At the r²SCAN+rVV10 level, RuIr3GaGe3 [R3] shows an energy of formation of -0.2 eV/atom. At the r2SCAN meta-GGA level, CsNa2Be6(BO3)5 [C2] shows an electronic permittivity of 2.41, a lowest optical vibration at Γ of 45 cm⁻¹, a highest vibration at Γ, with the longitudinal shift of 1479 cm⁻¹ and a mean frequency of the polar vibrations of 82 cm⁻¹.